Simulation summary

MACE-MPA-0 (machine-learned potential) run on AlC3Ga2Mn3Sc6 (space group C2/m), -1.6% strain applied along the [100] axis finished: volume = 15.2 Å³/atom